DFT results

Within PBEsol, Be2HgZn3Te6 (space group No. 156) is found to have an E_form of -0.29 eV per atom. Within r²SCAN, KAgN2S6 (space group No. 160) is found to have an E_form of 0.29 eV per atom.